RPBE//rev-vdW-DF2 gives the reaction (CH3)2NNH2* → CH3N(CH3)NH* + H* on Hf/N-terminated HfN(100) (remark: not checked against measurements; the program warned about an electronic state) a ΔrE for separately adsorbed species of -1.01 eV. r2SCAN-D4//ωB97X-D3(BJ) gives the gas-phase dissociative electron attachment e⁻ + Nb(O)H → NbO + H⁻ (remark: not checked against measurements) a thermodynamic threshold (T = 0 K) of 1.99 eV. CCSD(T)//PBE0-D3(BJ) gives the gas-phase reaction MnCp(vtms)(CO)2 → MnCp(CO)2 + SiMe3(vinyl) (vtms: vinyltrimethylsilane) (remark: a ground state's spin is unsure) a bond dissociation enthalpy, ΔH_298 of 166.2 kJ mol⁻¹. HSE06 on r2SCAN geometries predicts that an O atom (bonded to 2 In and 1 Zn; 2.89 Å from the defect) at an O vacancy holding one H (charge -1; as H on metal; the missing O was bonded to 2 Ga and 1 Zn; nearest metals Ga at 1.7 Å, Ga at 1.9 Å, Zn at 2.4 Å, Ga at 2.6 Å and Ga at 3.7 Å) in amorphous phase of In-Ga-Zn-O with 2:1:1 cation stoichiometry (remark: such values missed their lab check; a learned potential made the glass; the structure isn't a minimum in HSE06; metals trap two of the electrons, and in HSE06 such forms are almost never as stable as charge +1) has a ¹⁷O quadrupole coupling C_Q (eQV_zz/h) of 5.12 MHz. PBEsol ΔSCF on r2SCAN+rVV10 geometries gives a surface Al atom (bonded to 6 Ru and 2 Al, and to O of the adsorbate; 0.1 Å above the adsorbate-free surface's top heavy atom) beside intact adsorbed AlMe2(OiPr) on pristine RuAl(110) (adsorption density 1.00 nm⁻²) (remark: its lab check passed, but had no case like this; at best metastable, as a reacted form is lower) an Al 2p3/2 binding energy shift relative to the substrate peak of 0.67 eV. r2SCAN+rVV10 predicts that Hf0.5Zr0.5O2:Bi (Pca2₁, 18.8% cation-site substitution, 4.69% of O sites vacant for charge balance) (zero stress, one Hf13Zr13Bi6O61 special quasirandom structure (SQS)) has an orientationally averaged static dielectric constant, clamped cell of 28.5, an ε11^S (static, a = long axis) of 26.5, a low-frequency dielectric constant along [010], clamped cell of 28.7 and a clamped static relative permittivity along the polar axis c of 30.4. PW6B95-D3(BJ)//ωB97X-D3(BJ) predicts that the gas-phase silylation Ni(CH2CHCH2)Cp + SiH4 → Ni(SiH3)Cp + CH3CHCH2 (remark: not checked against measurements; part of the path wasn't followed, so the barrier may be higher) has an activation enthalpy at 298 K relative to the separated reactants on the singlet surface of 84.8 kJ mol⁻¹. HSE06 on r2SCAN geometries predicts that an In atom (neighbours O at 2.02, 2.08, 2.29 and 2.53 Å; nearest metal Zn at 3.23 Å; 2.04 Å from the defect) with the most spin in its sphere at an O vacancy (charge +1; the missing O was bonded to 2 In and 1 Zn; nearest metals In at 2.0 Å, In at 2.1 Å, Zn at 2.1 Å, Ga at 2.9 Å and Zn at 3.4 Å) in amorphous InGaZnO4 generated with a cooling rate of 3 K/ps (remark: not checked against measurements; a learned potential made the glass; this method's Ga and In couplings were 30 to 70% too small in two measured radicals; the isotropic part lacks core polarization; this form is never the stable one in HSE06) has an isotropic part of the ¹¹⁵In hyperfine tensor of 3514 MHz, a principal value of A(¹¹⁵In) with the smallest magnitude of 3447 MHz, a ¹¹⁵In A-tensor principal value (middle by absolute value) of 3449 MHz and a ¹¹⁵In A-tensor principal value (largest by absolute value) of 3647 MHz.